crystal  symmetry  case  method  result
tetragonal Ti2N (titanium nitride)  P4_2/mnm  interstitial C atom (C_i), most stable site, C takes a site of N and pushes that atom out, C next to 6 Ti, host N displaced off the lattice sites  DFT-r2SCAN  shortest carbon-titanium distance 2.09 Å; C–vacancy distance (vacancy on the nearest ideal N site) 0.03 Å
hexagonal Ti  P6_3/mmc  C_i diffusion, at the highest saddle for diffusion in three dimensions, C next to 6 Ti  DFT-r2SCAN  shortest carbon-titanium distance 1.99 Å; d(C–nearest ideal Ti site) 1.53 Å; C hop length 1.66 Å